| Formula | Space group | System | Functional | Remark | Result |
|---|---|---|---|---|---|
| MgRh6P4 | P-6m2 | - | SCAN | - | DOS near EF (about ±0.4 eV) 0.406 states/eV per atom |
| MgAl3B8 | P6/mmm | - | DFT-PBE | doubtful | DOS near EF (about ±0.4 eV) 0.109 states/eV per atom |
| trigonal SnWS₃Se | P3m1 | As(Se), under -1% of biaxial strain in the (0001) plane, 1 in 4 | PET-OMat-S+D3(BJ) (machine-learned potential) | - | ΔE_sub 1.17 eV |
| rhombohedral YSbI₆ | R3 | 2D slab, 2 layers | r2SCAN+D3(BJ) | - | cleavage energy Ecl 0.18 J m-2 |
| monoclinic Fe₄Co | C2/c | - | revPBE | doubtful: it includes the strain energy of another functional's geometry | enthalpy of formation 0.26 eV/atom |
| trigonal Rb₂Hg₇ | P3̄m1 | - | DFT-PBEsol | - | enthalpy of formation -0.22 eV/atom |
| hexagonal ZrNbN₂ | P6̄m2 | (112̄0) surface plane, 6.1 Å film | MACE-MPA-0 (machine-learned potential) | - | surface energy 2.07 J m-2 |
| monoclinic TaW₃N₄ | C2 | - | DFT-PBE | - | DOS near EF (about ±0.4 eV) 0.473 states/eV per atom |